DFT results

| Compound | Functional | Remark | Electron barrier [eV] | Hole barrier [eV] |
|---|---|---|---|---|
| CuSe<sub>2</sub> contact to Ge(100) | r2SCAN with HSE06 band edges | this method failed its lab check | 0.26 | 0.40 |
| NiSi contact to AlAs(110) | r2SCAN with HSE06 band edges | this method failed a lab check: a barrier's change between two contacts on one III–V crystal; this method failed a lab check: a barrier's change between two nitrides or other such compounds on Si or Ge | 0.81 | 1.18 |